First-principles data

We ran PET-OMat-S (machine-learned potential) on Co3Sn2AgIn2 (R3m) (remark: without LO-TO splitting) and found that its highest zone-center phonon frequency is 194 cm⁻¹.